Simulation summary

At the r²SCAN on r²SCAN+rVV10 geometries level, the adsorbed product of the step Ni(CO)4 → Ni(CO)3* + CO* on bare Pt(111) slab (adsorbate coverage of 0.94 per nm²) (remark: the program warned about the relaxation's electronic state; the product may have lower forms) shows a post-adsorption work function φ of 5.92 eV.
At the r²SCAN on r²SCAN+rVV10 geometries level, reacted MoOCl4 (split into Cl2Mo (on Si and Ti), O (on Si and Ti) and 2 × Cl (on Ti)) on bare C54-TiSi2(001) (coverage 0.64 per nm²) (remark: the thin slab distorts; the surface is metastable, as it has a lower form; other products may be lower) shows a post-adsorption work function φ of 4.67 eV.
At the r²SCAN on r²SCAN+rVV10 geometries level, intact adsorbed Si(OEt)4 on O-covered Mo(110) (0.50 ML, threefold sites, 2×1) (adsorbate coverage of 0.89 per nm²) (remark: at best metastable, as a reacted form is lower) shows a post-adsorption work function φ of 3.97 eV.
At the r²SCAN on r²SCAN+rVV10 geometries level, reacted HI (split into I (on W) and H (on W)) on bare W(110) slab (adsorbate coverage of 0.88 per nm²) (remark: other products may be lower) shows a post-adsorption work function φ of 4.54 eV.
At the r²SCAN on r²SCAN+rVV10 geometries level, the adsorbed product of the step H2 → H* + H* (H2 dissociates at a bond to H) on bare Cu(110) (coverage 0.93 per nm²) (remark: the product may have lower forms) shows a post-adsorption work function φ of 4.64 eV.
At the r²SCAN on r²SCAN+rVV10 geometries level, intact adsorbed AlH3(NMe3) on Ir(111) surface with a 1/4 ML (2×2) oxygen overlayer in fcc hollow sites (adsorbate coverage of 0.98 per nm²) (remark: at best metastable, as a reacted form is lower) shows a post-adsorption work function φ of 6.43 eV.
At the r²SCAN on r²SCAN+rVV10 geometries level, intact adsorbed Hf(OiPr)4 on bare Ru(0001) slab (adsorbate coverage of 0.63 per nm²) shows a post-adsorption work function φ of 3.70 eV.
According to r²SCAN on r²SCAN+rVV10 geometries, intact adsorbed iPrOH on bare Pd(111) slab (adsorbate coverage of 0.95 per nm²) has a post-adsorption work function φ of 4.33 eV.